Computed values

Al2O6ScY (space group Imm2) | MACE-MPA-0+D3(BJ) (machine-learned potential) | average volume per atom 9.9 Å³ per atom
ordered Rb0.5K0.5Au (space group Fm-3m), pressure: 4 GPa | DFT (PBE) | softest optical mode frequency at q = 0 (negative if unstable) 41.31 1/cm
Ga2LaMn (space group P4/mmm) | DFT (PBE) | calculated bandgap 0.00 eV
Ca3NSb (space group Pm-3m), +2% strain along [110], no Poisson relaxation | GW (G₀W₀@PBE) | calculated minimum direct band gap 0.817 eV
Co5Hf18SiSn3 (space group Pm) | DFT (PBE) | average volume per atom 19.7 Å³ per atom
B8Gd5Ge2 (space group P4/mbm) | PBE+U | maximum atom-resolved spin moment 6.960 μB
BFe2TaZr3 (space group Fd-3m) | DFT (PBE) | maximum atom-resolved spin moment 1.410 μB
AlInPSb (space group Pmm2) | DFT (PBEsol) | formation energy per atom -0.17 eV/atom
BiO6Pb2Ta (space group P4/mmm) | SevenNet-0 (machine-learned potential) | average volume per atom 15.7 Å³ per atom
SrSbSe2F (space group P4/nmm), +2.4% biaxial strain in the (001) plane, other dimensions held | SevenNet-l3i5+D3(BJ) (machine-learned potential) | E_strain 11.40 meV per atom | average in-plane stress (tensile positive) 3.005 GPa
TaWC (space group P3m1) | DFT (PBE) | formation energy per atom -0.38 eV/atom
CuSe (space group P63mc) | DFT (PBEsol) | crystallographic density D_x 6.021 g/cm³ | avg. NN distance r_NN 2.333 Å | unit cell dimension a 3.718 Å | cell parameter along the c axis 6.566 Å | minimum distance from Cu to any other atom 2.333 Å [measured: CuSe (klockmannite, P63/mmc): density 6.122 g/cm³ (298 K, X-ray density)]